DFT results

Crystal & Symmetry & Case & Theory & Remark & Result \\
\hline
PdInAu & F$\bar{4}$3m & - & DFT (r2SCAN) & - & density 11.14 g/cm³; mean distance to the nearest neighbour 2.726 Å; mean distance from In to its 4 nearest neighbours 2.726 Å; mean distance from Pd to its 4 nearest neighbours 2.726 Å \\
IrNi$_3$Ta$_2$ & R$\bar{3}$m & - & DFT (LDA) & - & volume 13.0 Å³ per atom \\
Al$_2$Cu$_3$Ag$_2$ & C2/m & -3% uniaxial strain along [001], other dimensions held & PET-MAD-S 1.6 (machine-learned potential) & without LO-TO splitting & highest zone-center phonon 305 cm⁻¹ \\
CaPtGaAl2 & I4mm & - & SCAN+rVV10 & - & density of states within about 0.2 eV of the Fermi level 0.387 states/eV per atom \\
Ag$_2$SrS$_2$ & P$\bar{3}$m1 & - & PET-MAD-S 1.6 (machine-learned potential) & - & shear modulus (Hill average) 21.71 GPa; Young's modulus (Hill average) 57.73 GPa; elastic constant C11 91.53 GPa; elastic constant C12 41.26 GPa; elastic constant C13 39.64 GPa; elastic constant C33 83.63 GPa \\
PbSrCl$_2$I$_2$ & P$\bar{1}$ & - & r2SCAN+rVV10 & - & electron effective mass 0.73 electron masses \\
ordered Sr$_{0.25}$Ca$_{0.75}$S & P4/mmm & +1.5% uniaxial strain along [110] & DFT (LDA) & - & lowest optical phonon at the zone centre (negative if imaginary) 72.29 cm⁻¹ \\
VZrPtS6 & P3m1 & - & HSE06+D3(BJ) & - & magnetic moment 0.11 μB per atom \\